DFT results

Calculations on Ca substituting for Zn (Ca_Zn) in ordered Mg0.25Zn0.75Se (P-43m) (ordered phase of the alloy) with hybrid DFT (HSE06) yield a distance from the Ca atom to its nearest neighbour, Se (charge 0) of 2.73 Å and a displacement of the Ca atom from the lattice site (charge 0) of 0.03 Å.